Computed values

V₈Mo₃ [C2/m] was studied in PBEsol, where its enthalpy of formation equals -0.08 eV per atom.
Within r2SCAN, a neutral Br vacancy (site 3 of 3) in Cs5Nb2S4Br9 [Immm] (40-atom cell) is found to have a mean outward NN displacement Δr around the defect of 0.186 Å and a maximum host-atom displacement Δr_max of 0.563 Å.